- amorphous Si₃N₄ surface with 4.3 NH₂ nm⁻² and 4.3 NH nm⁻², diethyl disulfide adsorbed, 1.16 nm² surface unit cell: HSE06-D3(BJ)//r²SCAN+rVV10 (remark: not checked against measurements; one patch of a glass that a learned potential made; the slab has a lower form) energy change on adsorption of the intact molecule (negative if bound) -0.89 eV
- gas-phase dissociation Zn(acac)2 → Zn(acac) + acac, acac: acetylacetonato: ωB97M-V//ωB97X-D3(BJ) (remark: not checked against measurements) BDE at 0 K 4.28 eV
- the reaction TiF4(g) + 3/2 Si2Cl6(g) + 9/2 H2(g) → TiSi2(s) + SiF4(g) + 9 HCl(g): ωB97M-V with measured sublimation enthalpies and rev-vdW-DF2's formation energy of the solid (remark: this method missed its lab check) Δ_rH(298 K) 4.52 eV
- a-GaZnO (Ga:Zn = 1:5), Zn atom (bonded to 3 O; 3.73 Å from the defect) at an O vacancy (charge 0; the missing O was bonded to 4 Zn; nearest metals Zn at 1.4 Å, Zn at 1.9 Å, Zn at 1.9 Å, Ga at 3.3 Å and Zn at 3.5 Å): LAK on r²SCAN geometries (remark: such values missed their lab check; a learned potential made the glass; the sign means little, as η is near 1) ⁶⁷Zn C_Q -45.7 MHz